1. single Al vacancy at the mixed Al/Ru-terminated RuAl(110) surface (CsCl type), ideal cut: DFT-PBEsol (remark: not checked against measurements; its lowest form is Ru vacancy plus Ru on Al's site; uses lower magnetic states in which it wasn't relaxed) E_f,eff (300 °C, stoichiometric bulk reference) 1.49 eV
2. Si vacancy on the Ni/Si-terminated (111) surface of L1_2 Ni3Si, ideal cut: DFT-PBEsol (remark: not checked against measurements; its lowest form is Ni vacancy plus Ni on Si's site) E_f,eff (300 °C, stoichiometric bulk reference) 1.75 eV
3. the Zr adatom on Al-terminated P6/mmm Zr4Al3(0001), ideal cut, lowest-energy termination: DFT-PBEsol (remark: not checked against measurements; may include the magnetism of the slab's underside; uses lower magnetic states in which it wasn't relaxed) E_f,eff (300 °C, stoichiometric bulk reference) 0.72 eV
4. Rh vacancy on Si-terminated B20 RhSi(111), ideal cut, lowest-energy termination: DFT (r2SCAN) (remark: not checked against measurements; this ideal face wouldn't be stable in equilibrium) E_f,eff (300 °C, stoichiometric bulk reference) 1.73 eV
5. Al3Cu2 in P-3m1, no. 164, complex of one Al atom on an Cu site and one Cu vacancy: DFT (r2SCAN) (remark: this method missed its lab check on diffusion in compounds) effective defect formation energy in the stoichiometric compound at 300 °C 1.59 eV
6. Mo adatom on Al-terminated A15 Mo3Al(210), ideal cut, lowest-energy termination: RPBE (remark: not checked against measurements; this ideal face wouldn't be stable in equilibrium) E_f,eff (300 °C, stoichiometric bulk reference) 0.34 eV
7. Au adatom on Au-terminated fluorite AuAl2(100), ideal cut, lowest-energy termination: RPBE (remark: not checked against measurements; its lowest form is Al vacancy plus Al adatom plus Au adatom; this ideal face wouldn't be stable in equilibrium) E_f,eff (300 °C, stoichiometric bulk reference) -0.02 eV
8. Al3Ta in I4/mmm, Al on Ta's site paired with one Ta vacancy, D022 structure: DFT (r2SCAN) (remark: this method missed its lab check on diffusion in compounds) effective defect formation energy in the stoichiometric compound at 300 °C 3.76 eV
9. single Si vacancy on Ca-terminated CaSi(010) (CrB type), ideal cut, lowest-energy termination: RPBE (remark: not checked against measurements; uses lower magnetic states in which it wasn't relaxed) E_f,eff (300 °C, stoichiometric bulk reference) 1.02 eV
10. AlPd in P2_13, no. 198, complex of one Pd atom on an Al site and one Al vacancy: RPBE (remark: the same calculation in r2SCAN missed its lab check on diffusion in compounds) effective defect formation energy in the stoichiometric compound at 300 °C 2.78 eV
11. Zr adatom on Al-terminated L12 Al3Zr(110), ideal cut, lowest-energy termination: DFT (r2SCAN) (remark: not checked against measurements; uses lower magnetic states in which it wasn't relaxed) E_f,eff (300 °C, stoichiometric bulk reference) 1.03 eV
12. Al adatom on Al-terminated L12 Al3Sc(110), ideal cut, lowest-energy termination: RPBE (remark: not checked against measurements) E_f,eff (300 °C, stoichiometric bulk reference) 0.18 eV
13. Cu adatom on Al-terminated θ-CuAl2(211), ideal cut, lowest-energy termination: RPBE (remark: not checked against measurements; this ideal face wouldn't be stable in equilibrium) E_f,eff (300 °C, stoichiometric bulk reference) 0.03 eV
14. HfAl in Cmcm, interstitial Hf: RPBE (remark: not checked against measurements; its lowest form is Hf on Al's site plus Al interstitial) effective defect formation energy in the stoichiometric compound at 300 °C 3.71 eV, binding energy for Hf on Al's site and Al interstitial (positive means attraction) 0.53 eV
15. the Hf adatom on Al-terminated D022 Al3Hf(101), ideal cut, lowest-energy termination: RPBE (remark: not checked against measurements; its lowest form is Hf on Al's site plus Al adatom) E_f,eff (300 °C, stoichiometric bulk reference) 1.34 eV
16. Al vacancy on Al/Ti-terminated Cmmm Al2Ti(010), ideal cut, lowest-energy termination, with the a axis shorter than b: DFT-PBEsol (remark: not checked against measurements) E_f,eff (300 °C, stoichiometric bulk reference) 1.62 eV